First-principles data

Task: estimate the r²SCAN molecular dynamics result for one impact of a neutral 25 eV He atom on W(100) without adsorbates (0° off-normal, 0 K slab, initial line of flight 0.53 Å from W in the top layer and 1.73 Å from W at z = 1.5 Å, depth z positive into the slab from the outermost host atom) (remark: one trajectory, not a mean).
Answer: E$_{kin}$,slab(t = 0.4 fs) 0.00 eV, E$_{kin}$,slab(t = 2.2 fs) 0.00 eV, E$_{kin}$,slab(t = 4.1 fs) 0.00 eV, E$_{kin}$,slab(t = 6 fs) 0.00 eV, E$_{kin}$,slab(t = 8.5 fs) 0.27 eV and E$_{kin}$,slab(t = 11.1 fs) 1.20 eV

Q: What does r²SCAN give for monoclinic (P21/c) Hf0.5Zr0.5O2 with Mg on 9.38% of the cation sites and compensating vacancies on 4.69% of the O sites (stress-free, one quasi-random Zr15Hf14Mg3O61 cell)?
A: The orientationally averaged static dielectric constant, clamped cell is 17.7, the ε$_{min}$^S (static, smallest principal value) is 15.5, the intermediate principal static κ at fixed strain is 18.6 and the largest principal static ε$_r$ at constant strain is 19.1.

Task: estimate the HSE06-D3(BJ)//r²SCAN+rVV10 result for the reaction Mo(CO)6 → Mo(CO)5* + CO at a full inhibitor layer of butylphosphonic acid (bound by BuPO3H2 + OH* → PC4H10O3* + H2O; 3.4 per nm²), less one molecule per cell, on OH-terminated amorphous SiO$_2$ (4.1 OH nm⁻²) (simulation cell cross-section 1.45 nm²) (remark: not checked against measurements; one patch of a glass that a learned potential made; the slab has a lower form).
Answer: adsorbed-product state energy with respect to the isolated reactants 0.95 eV and ΔE, separated reactants → separated products 1.10 eV

Q: What does r²SCAN give for the (Si$_\text{Hf}$ + H$_\text{i}$) complex in m-hafnium oxide (charge +1, C1 symmetry, local vibrational mode: the highest of 6, mainly a stretch of O-H)?
A: The mode kinetic energy fraction on the defect H is 0.94 and the fractional contribution to the kinetic energy of the mode from one oxygen atom located 0.99 Å from the defect hydrogen is 0.06.